Calculated properties

At the r2SCAN+rVV10 on rescaled rev-vdW-DF2 geometries level, a single Pt_Si substitutional defect in the first atomic layer of tetragonal MoSi2(110) with mixed Mo/Si termination (remark: the same calculation in rev-vdW-DF2 missed its lab check on pure metals) shows a substitution energy (Pt taken from solid Pt, Si returned to solid Si) of -0.51 eV and a segregation energy (from the like site 4.5 Å deep, negative if this site is favored) of -3.03 eV.